Sr$_2$PdIn$_3$ [Cm, monoclinic] / r²SCAN / mean Bader charge (Sr): 1.35 e / mean Bader charge (Pd): -1.13 e / mean Bader charge (In): -0.52 e
KAgF$_3$ [Pnma, orthorhombic] / r²SCAN / mean Bader charge (K): 0.90 e / mean Bader charge (Ag): 1.23 e / mean Bader charge (F): -0.71 e
Ti$_3$Mn$_4$Si$_4$ [Immm, orthorhombic] / r²SCAN / mean Bader charge (Ti): 1.38 e / mean Bader charge (Mn): -0.02 e / mean Bader charge (Si): -1.01 e
Bi$_6$TiV$_2$O$_{16}$ [C2, monoclinic] / r²SCAN / mean Bader charge (Bi): 1.99 e / mean Bader charge (Ti): 2.37 e / mean Bader charge (V): 2.24 e / mean Bader charge (O): -1.17 e